Computed values

| Compound | Symmetry | Method | Result |
|---|---|---|---|
| CePu2PN5 | I4/mcm | DFT-r2SCAN | electrons per atom (filled shells, Ce 5d) 1.3; band centre from the Fermi level (filled shells, Ce 5d) -3.90 eV; electrons per atom (filled shells, Ce 4f) 1.2; band centre from the Fermi level (filled shells, Ce 4f) -0.52 eV; electrons per atom (filled shells, Pu 6d) 1.5; band centre from the Fermi level (filled shells, Pu 6d) -4.24 eV |
| Ni₂S | Cmc2₁, No. 36 | DFT-r2SCAN | electrons per atom (filled shells, Ni 3d) 8.9; band centre from the Fermi level (filled shells, Ni 3d) -2.18 eV; electrons per atom (filled shells, S 3p) 4.6; band centre from the Fermi level (filled shells, S 3p) -6.61 eV |
| MnMg₆O₈ | Fm-3m, No. 225 | r2SCAN+U | electrons per atom (filled shells, Mn 3d) 4.8; band centre from the valence band top (filled shells, Mn 3d) -3.15 eV; electrons per atom (filled shells, O 2p) 5.4; band centre from the valence band top (filled shells, O 2p) -1.89 eV |
| Ni₂TaMg | P4/mmm, No. 123 | DFT-r2SCAN | electrons per atom (filled shells, Ta 5d) 4.2; band centre from the Fermi level (filled shells, Ta 5d) -2.72 eV; electrons per atom (filled shells, Ni 3d) 8.9; band centre from the Fermi level (filled shells, Ni 3d) -2.15 eV |
| Ba6AuAs2N | P21/c | r2SCAN+rVV10 | electrons per atom (filled shells, As 4p) 4.8; band centre from the Fermi level (filled shells, As 4p) -2.04 eV; electrons per atom (filled shells, N 2p) 4.7; band centre from the Fermi level (filled shells, N 2p) -2.01 eV |
| AlPdSc₂ | P4/mmm, No. 123 | DFT-r2SCAN | electrons per atom (filled shells, Sc 3d) 1.8; band centre from the Fermi level (filled shells, Sc 3d) -2.06 eV; electrons per atom (filled shells, Pd 4d) 9.2; band centre from the Fermi level (filled shells, Pd 4d) -3.56 eV; electrons per atom (filled shells, Al 3p) 2.6; band centre from the Fermi level (filled shells, Al 3p) -2.46 eV |
| C₁₃H₁₄ClNO₂S₂ | P2₁, No. 4 | r2SCAN+rVV10 | electrons per atom (filled shells, N 2p) 3.1; band centre from the valence band top (filled shells, N 2p) -5.75 eV; electrons per atom (filled shells, S 3p) 4.1; band centre from the valence band top (filled shells, S 3p) -2.14 eV; electrons per atom (filled shells, Cl 3p) 5.1; band centre from the valence band top (filled shells, Cl 3p) -3.07 eV |
| Sn₃Ag₂Ca | Immm, No. 71 | DFT-r2SCAN | electrons per atom (filled shells, Ag 4d) 9.8; band centre from the Fermi level (filled shells, Ag 4d) -5.22 eV; electrons per atom (filled shells, Sn 5s) 1.7; band centre from the Fermi level (filled shells, Sn 5s) -7.13 eV; electrons per atom (filled shells, Sn 5p) 2.9; band centre from the Fermi level (filled shells, Sn 5p) -2.96 eV |
| In₃CuNa₄O₈ | C2/m, No. 12 | DFT-r2SCAN | electrons per atom (filled shells, O 2p) 5.0; band centre from the valence band top (filled shells, O 2p) -2.12 eV |
| Sc3ZrSn | P21/m | DFT-r2SCAN | electrons per atom (filled shells, Sc 3d) 1.9; band centre from the Fermi level (filled shells, Sc 3d) -1.21 eV; electrons per atom (filled shells, Zr 4d) 3.2; band centre from the Fermi level (filled shells, Zr 4d) -1.20 eV; electrons per atom (filled shells, Sn 5s) 1.4; band centre from the Fermi level (filled shells, Sn 5s) -7.93 eV |
| Pd₆CoMg | P4/mmm, No. 123 | DFT-r2SCAN | electrons per atom (filled shells, Co 3d) 7.5; band centre from the Fermi level (filled shells, Co 3d) -2.79 eV; electrons per atom (filled shells, Pd 4d) 9.4; band centre from the Fermi level (filled shells, Pd 4d) -2.71 eV |
| Ba4PdSI2 | P2/m | r2SCAN+rVV10 | electrons per atom (filled shells, Ba 5p) 6.0; band centre from the Fermi level (filled shells, Ba 5p) -14.64 eV; electrons per atom (filled shells, Pd 4d) 9.7; band centre from the Fermi level (filled shells, Pd 4d) -3.05 eV; electrons per atom (filled shells, S 3p) 5.4; band centre from the Fermi level (filled shells, S 3p) -3.91 eV |
| InTlK₂Te₄ | I-42m, No. 121 | r2SCAN+rVV10 | electrons per atom (filled shells, K 3p) 6.0; band centre from the valence band top (filled shells, K 3p) -13.77 eV; electrons per atom (filled shells, Tl 6s) 1.3; band centre from the valence band top (filled shells, Tl 6s) -6.11 eV; electrons per atom (filled shells, Tl 6p) 1.7; electrons per atom (filled shells, In 5s) 1.1 |
| Al₃Cu₁₀ | P6₃/m, No. 176 | DFT-r2SCAN | electrons per atom (filled shells, Cu 3d) 9.7; band centre from the Fermi level (filled shells, Cu 3d) -3.50 eV; electrons per atom (filled shells, Al 3p) 2.8; band centre from the Fermi level (filled shells, Al 3p) -4.05 eV |
| C15H18O7 | P21 | r2SCAN+rVV10 | electrons per atom (filled shells, C 2p) 2.6; band centre from the valence band top (filled shells, C 2p) -4.58 eV; electrons per atom (filled shells, H 1s) 0.7; band centre from the valence band top (filled shells, H 1s) -4.89 eV; electrons per atom (filled shells, O 2p) 4.5; band centre from the valence band top (filled shells, O 2p) -3.40 eV |
| KMnRhCl6 | P312 | r2SCAN+U+rVV10 | electrons per atom (filled shells, K 3p) 6.0; band centre from the valence band top (filled shells, K 3p) -12.26 eV; electrons per atom (filled shells, Mn 3d) 5.2; band centre from the valence band top (filled shells, Mn 3d) -2.76 eV; electrons per atom (filled shells, Rh 4d) 7.6; band centre from the valence band top (filled shells, Rh 4d) -2.12 eV |